Computed values

The recoil ejection of MoCl from the surface of clean Mo(100) + 5.1 Cl/nm² (outward-normal kick to the whole MoCl group incl. shared ligands, 9 Mo-Mo and 1 Cl-Mo bonds to the surface, Mo 2.12 Å below the highest atom, 0.79 nm² cell, 0 K, single trajectory at 8.187 eV recoil) was studied in r²SCAN molecular dynamics, where its magnetic moment within the MoCl's atomic spheres (at 176.04 fs) equals 3.92 μB and its magnetic moment within the MoCl's atomic spheres (at 229.62 fs) equals 4.02 μB.